SrAg2GaS4 (I-42m), (100) slab, 16.8 Å film by r²SCAN+D3(BJ) (remark: doubtful: the cells may differ in a second way, such as a distortion that only some of them made, so their differences needn't come from the stated change) → density of electronic states g(E) within roughly 0.2 eV on either side of the Fermi level 0.374 states/eV per atom
Rh6NiAl5 (Cmmm), (010) slab, 12.6 Å film by DFT (PBEsol) → density of electronic states g(E) within roughly 0.2 eV on either side of the Fermi level 0.706 states/eV per atom, spin polarization around the Fermi energy -30.77 %, max. atomic spin moment ms 0.641 Bohr magnetons
YCuBC (P4/nmm), (100) surface, 3.5 Å film by DFT (PBEsol) (remark: doubtful) → density of electronic states g(E) within roughly 0.2 eV on either side of the Fermi level 0.426 states/eV per atom
D019 WIr3 (P63/mmc), (0001) surface, 8.8 Å film by DFT (PBEsol) → density of electronic states g(E) within roughly 0.2 eV on either side of the Fermi level 0.732 states/eV per atom